Cl-passivated Si(001)-2×1, band of the symmetric Ge-H stretch of GeH3 bonded to Ge (one mode per cell) at the reacting site after the step GeH4(g) + Cl* → GeH3* + HCl(g) (at a surface Ge atom next to Si), cell area 2.4 nm² by rev-vdW-DF2 (remark: the product may have lower forms) -> harmonic vibrational frequency 2079 cm⁻¹